According to DFT (PBEsol), monoclinic Ti₄N₄SO (Cm) (remark: doubtful) has a hole eff. mass (directional harmonic avg.) of 3.291 m_e.

At the r2SCAN-L level, a sheet of Sn2PtS4Se2 (Cm) (2 layers) shows a hole eff. mass (directional harmonic avg.) of 0.443 m_e.

According to DFT (r2SCAN), monoclinic Sr₄MgZnAs₄ (strontium magnesium zinc arsenide) (Cm) has a hole eff. mass (directional harmonic avg.) of 0.354 m_e.

According to AK13, monoclinic Hf₂ZrTiPt₄S₁₆ (C2/m) has a hole eff. mass (directional harmonic avg.) of 1.133 m_e.